Calculated properties

Ti₁₁O₁₈ (No. 1)
functional: r2SCAN+U
average Bader volume of Ti: 7.9 Å³
average Bader volume of O: 12.8 Å³

CdFe₂PaO₆ (No. 1)
functional: r2SCAN+U
average Bader volume of Cd: 14.3 Å³
average Bader volume of Fe: 8.7 Å³
average Bader volume of Pa: 16.0 Å³
average Bader volume of O: 12.7 Å³

ThPt4Ge12 (Im-3)
functional: DFT (r2SCAN)
average Bader volume of Th: 23.6 Å³
average Bader volume of Pt: 21.7 Å³
average Bader volume of Ge: 17.5 Å³

FeInZrSe₃ (No. 63)
functional: DFT (r2SCAN)
average Bader volume of Fe: 13.2 Å³
average Bader volume of In: 26.8 Å³
average Bader volume of Zr: 14.0 Å³
average Bader volume of Se: 29.5 Å³

Sr₂MnTe₃ (No. 62)
functional: r2SCAN+rVV10
average Bader volume of Sr: 20.9 Å³
average Bader volume of Mn: 15.8 Å³
average Bader volume of Te: 46.7 Å³

Ba2Te2Se5 (Imma)
functional: r2SCAN+rVV10
average Bader volume of Ba: 30.2 Å³
average Bader volume of Te: 28.1 Å³
average Bader volume of Se: 36.1 Å³

Y₂Ir₄GaGe₃ (No. 115)
functional: DFT (r2SCAN)
average Bader volume of Y: 15.0 Å³
average Bader volume of Ir: 22.6 Å³
average Bader volume of Ga: 13.0 Å³
average Bader volume of Ge: 14.5 Å³

Ca₅YbO₆ (No. 12)
functional: DFT (r2SCAN)
average Bader volume of Ca: 11.7 Å³
average Bader volume of Yb: 14.2 Å³
average Bader volume of O: 15.5 Å³

Y₂In₃Sn (No. 25)
functional: DFT (r2SCAN)
average Bader volume of Y: 18.7 Å³
average Bader volume of In: 28.2 Å³
average Bader volume of Sn: 30.8 Å³

YCu₂Al₄ (No. 62)
functional: DFT (r2SCAN)
average Bader volume of Y: 15.3 Å³
average Bader volume of Cu: 24.8 Å³
average Bader volume of Al: 12.3 Å³

AcHS (No. 194)
functional: DFT (r2SCAN)
average Bader volume of Ac: 23.3 Å³
average Bader volume of H: 9.2 Å³
average Bader volume of S: 28.6 Å³

TiNbRhAu (No. 99)
functional: DFT (r2SCAN)
average Bader volume of Ti: 10.3 Å³
average Bader volume of Nb: 14.3 Å³
average Bader volume of Rh: 18.7 Å³
average Bader volume of Au: 21.2 Å³

Ba₂Ag₃Ga₅ (No. 115)
functional: DFT (r2SCAN)
average Bader volume of Ba: 26.6 Å³
average Bader volume of Ag: 23.6 Å³
average Bader volume of Ga: 21.7 Å³

Ta₄VGe₃ (No. 140)
functional: DFT (r2SCAN)
average Bader volume of Ta: 15.6 Å³
average Bader volume of V: 11.3 Å³
average Bader volume of Ge: 17.7 Å³

V₂Ni₉Rh (No. 123)
functional: DFT (r2SCAN)
average Bader volume of V: 9.0 Å³
average Bader volume of Ni: 11.1 Å³
average Bader volume of Rh: 14.6 Å³

TiSb (No. 63)
functional: DFT (r2SCAN)
average Bader volume of Ti: 12.7 Å³
average Bader volume of Sb: 28.0 Å³